tetragonal Sc<sub>2</sub>AsSe (space group P4/mmm, #123); r²SCAN; reflectance at a wavelength of 450 nm: 31 %; reflectance at a wavelength of 550 nm: 30 %; reflectance at a wavelength of 633 nm: 27 %; reflectance at a wavelength of 650 nm: 27 %
half-Heusler PdHoSb; r²SCAN; effective mass of electrons: 0.54 m0
monoclinic Sc<sub>8</sub>C<sub>5</sub> (space group C2/m, #12); r²SCAN; mean Bader atomic volume of scandium: 13.9 Å³; mean Bader atomic volume of carbon: 20.1 Å³
orthorhombic GaCu<sub>3</sub>Ge (space group Pmmn, #59); r²SCAN; lightness (L*): 89; CIELAB a*: -2; b* value: 5; C*<sub>ab</sub>: 5
Ca2Pd3PtGa4 (space group P-4m2); r²SCAN; minimum palladium–gallium bond distance d<sub>min</sub>: 2.50 Å; minimum platinum–gallium bond distance d<sub>min</sub>: 2.52 Å; minimum calcium–palladium bond distance d<sub>min</sub>: 3.18 Å
trigonal Zr<sub>2</sub>YN<sub>3</sub> (space group P-3m1, #164); r²SCAN; visible light transmittance of a 10 nm film: 80 %; hyperbolic spectral bandwidth Δ(ħω): 0.00 eV; mean imaginary part of the interband dielectric function from 800 to 2500 nm: 17
Sn6TeSe5 (space group C2/m); r2SCAN+rVV10; occupation n_5s per Sn atom: 1.9; occupied Sn 5s band centre relative to E<sub>F</sub>: -6.50 eV; occupation n_5p per Sn atom: 1.8; occupation n_5s per Te atom: 1.7; occupied Te 5s band centre relative to E<sub>F</sub>: -11.93 eV; occupation n_5p per Te atom: 4.3
rhombohedral Ag<sub>3</sub>HS<sub>2</sub> (space group R-3m, #166); HSE06; calculated energy gap: 2.50 eV